First-principles data

Task: estimate the r²SCAN+rVV10, without spin-orbit coupling, over all directions result for ZnBe3Se4 in Pmn21.
Answer: average electron effective mass 0.44 m_0

Task: estimate the HSE06 with spin-orbit coupling where it matters, over all directions result for Ba2MgGe2O7 in P-421m (carriers: electrons).
Answer: average electron effective mass 0.42 m_0

Task: estimate the r²SCAN, without spin-orbit coupling, over all directions result for HfSiO4 in I41/amd.
Answer: average electron effective mass 2.43 m_0

Q: What does HSE06 with spin-orbit coupling where it matters, over all directions give for CaScAl3O7 in P21?
A: The average electron effective mass is 0.51 m_0.

Task: estimate the HSE06 with spin-orbit coupling where it matters, over all directions result for Y2GeO5 in No. 15 (carriers: electrons).
Answer: average electron effective mass 0.47 m_0

Q: What does HSE06 with spin-orbit coupling where it matters, over all directions give for Mg7Zn5O12 in No. 123?
A: The average electron effective mass is 0.31 m_0.

Task: estimate the r²SCAN, over all directions result for delafossite YCuO2 in No. 166.
Answer: average electron effective mass 0.72 m_0

Q: What does r²SCAN, without spin-orbit coupling, over all directions give for CaMg2AsP in No. 13?
A: The average electron effective mass is 0.43 m_0.

Q: What does r²SCAN+rVV10 give for HgF2 in No. 136?
A: The average electron effective mass is 0.56 m_0.

Task: estimate the r²SCAN, without spin-orbit coupling, over all directions result for ordered Ge0.7Si0.3O2 in No. 65.
Answer: average electron effective mass 0.34 m_0

Task: estimate the HSE06 with spin-orbit coupling where it matters, over all directions result for Mg4CdO5 in R-3m.
Answer: average electron effective mass 0.51 m_0

Task: estimate the r²SCAN, without spin-orbit coupling, over all directions result for LiZnBeAlS4 in No. 7.
Answer: average electron effective mass 0.38 m_0

Q: What does r²SCAN+rVV10 give for SbO(AsO4) in No. 62?
A: The average electron effective mass is 0.34 m_0.

Q: What does r²SCAN give for BeSiN2 in No. 26?
A: The average electron effective mass is 0.47 m_0.

Q: What does HSE06 with spin-orbit coupling where it matters, over all directions give for Ga4Al2O9 in No. 12?
A: The average electron effective mass is 0.33 m_0.

Q: What does r²SCAN, without spin-orbit coupling, over all directions give for BeSiO3 in Ibam?
A: The average electron effective mass is 0.52 m_0.